Computed values

formula; system; theory; remark; result
Si(100)-(2×1), with one OH and one H on each dimer, and every OH on the same side of the row; "surface Si atom (bonded to O and 2 Si, and to C of the adsorbate; 1.4 Å below the adsorbate-free surface's top heavy atom) beside reacted C2H4 (inserted into a surface Si-Si bond), coverage 0.85 per nm²"; r2SCAN ΔSCF on r2SCAN+rVV10 geometries; other products may be lower; "silicon 2p3/2 ionisation energy referred to the adsorbate-free surface's vacuum level after calibration against a single measured line 104.67 eV; E_B(Si 2p3/2) − E_B(substrate Si 2p3/2) 1.10 eV; Si 2p3/2 initial-state shift vs. the substrate line 0.48 eV; final-state (screening) contribution to the Si 2p3/2 binding energy shift from the substrate line 0.62 eV"
reaction V(SH)₂(g) → V(SH)(g) + SH(g); -; PBE0-D3(BJ)//ωB97X-D3(BJ); not checked against measurements; BDE at 0 K 3.31 eV
amorphous WO₃ with 4.1 OH/nm² (model of the native oxide on W); "MoO2Cl2 adsorbed on a full inhibitor layer of ethanol (bound by EtOH + OH* → C2H5O* + H2O; 3.4 per nm²), less one molecule per cell,, 1.46 nm² surface unit cell"; transition-state theory on rev-vdW-DF2//r2SCAN+rVV10; "not checked against measurements; one patch of a glass that a learned potential made; with estimated vibrations"; decadic logarithm of the molecular desorption rate constant in s⁻¹ at 250 °C 12.8
AlBr₃* → AlBr₂* + Br* on the Al-terminated Al₃Ti(110) surface; -; harmonic transition-state theory on RPBE//rev-vdW-DF2; -; "base-10 logarithm of the forward reaction rate constant in s⁻¹ at 200 °C 11.4; base-10 logarithm of the forward reaction rate constant in s⁻¹ at 300 °C 11.6; base-10 logarithm of the forward reaction rate constant in s⁻¹ at 400 °C 11.7; log10 of the backward rate constant in site⁻¹ s⁻¹ at 300 °C and unit coverages 11.1; log10 of the reactive sticking coefficient at 300 °C 0.0"